DFT results

Q: What does DFT (PBEsol) give for MgO<sub>4</sub>Ru in I4<sub>1</sub>/a, tetragonal?
A: The net magnetic moment is 0.2 μB/atom.